the gas-phase abstraction MoF5 + SiCl3 → MoF4 + SiCl3F | PW6B95-D3(BJ)//ωB97X-D3(BJ) (remark: the same calculation in ωB97M-V missed its lab check on transition metals' reaction enthalpies) | molar reaction enthalpy Δ_rH at T = 298 K -248.7 kJ/mol
gas-phase abstraction Rh(Me-amd)(CO)2 + Br → Rh(CH3NC(CH2)NCH3)(CO)2 + HBr, Me-amd: N,N'-dimethylacetamidinate | ωB97M-V//ωB97X-D3(BJ) (remark: this method missed its lab check on transition metals' reaction enthalpies) | molar reaction enthalpy Δ_rH at T = 298 K 46.3 kJ/mol | Gibbs free energy of reaction at 100 °C and 1 bar 37.8 kJ/mol | Gibbs free energy of reaction at 200 °C and 1 bar 34.9 kJ/mol | Gibbs free energy of reaction at 300 °C and 1 bar 31.8 kJ/mol | Gibbs free energy of reaction at 400 °C and 1 bar 28.5 kJ/mol
gas-phase reaction of Pt(CH3)2(CO)2 with HBr giving the oxidative-addition product PtH(CH3)2Br(CO)2 | CCSD(T)//ωB97X-D3(BJ) (remark: the same calculation in ωB97M-V missed its lab check on transition metals' reaction enthalpies; the path may end in a higher isomer of the product) | molar reaction enthalpy Δ_rH at T = 298 K -11.8 kJ/mol
the gas-phase protolysis MoF6 + CH3CH2OH → Mo(CH3CH2O)F5 + HF | PBE0-D3(BJ)//ωB97X-D3(BJ) (remark: the same calculation in ωB97M-V missed its lab check on transition metals' reaction enthalpies) | molar reaction enthalpy Δ_rH at T = 298 K -40.4 kJ/mol
gas-phase ligand exchange Sc(Me-amd)Cp2 + AlCl3 → ScCp2Cl + Al(Me-amd)Cl2, Me-amd: N,N'-dimethylacetamidinate | PW6B95-D3(BJ)//ωB97X-D3(BJ) (remark: not checked against measurements) | molar reaction enthalpy Δ_rH at T = 298 K -90.5 kJ/mol
addition reaction Nb((CH3)3CN)(N(CH3)2)3 + BCl3 → Nb(BCl2NC(CH3)3)(N(CH3)2)3Cl in the gas phase | PW6B95-D3(BJ)//ωB97X-D3(BJ) (remark: not checked against measurements; a species has a lower, rearranged form) | molar reaction enthalpy Δ_rH at T = 298 K -157.5 kJ/mol
gas-phase ligand exchange between TiH3F and SiH4 to form TiH4 and SiH3F | PBE0-D3(BJ)//ωB97X-D3(BJ) (remark: not checked against measurements) | molar reaction enthalpy Δ_rH at T = 298 K 127.8 kJ/mol
gas-phase reaction of Pt(CH3)2 with SiHCl3 giving the oxidative-addition product PtH(SiCl3)(CH3)2 | CCSD(T)//ωB97X-D3(BJ) (remark: the same calculation in ωB97M-V missed its lab check on transition metals' reaction enthalpies; a species has a lower, rearranged form; the bond is only partly broken in the product) | molar reaction enthalpy Δ_rH at T = 298 K -103.5 kJ/mol